Calculated properties

MgPdSn (space group F-43m, no. 216); r²SCAN; contrast of the reflectance between polarisations at 633 nm: 0 points
K12WO6 (space group Im-3m); r²SCAN; contrast of the reflectance between polarisations at 633 nm: 0 points; mean ε2 of the transitions between bands from 800 to 2500 nm: 6.7; mean absorption of a small sphere in water from 700 to 1350 nm: 30.3 μm² per μm³; mean absorption of a small sphere in water from 400 to 700 nm: 14.6 μm² per μm³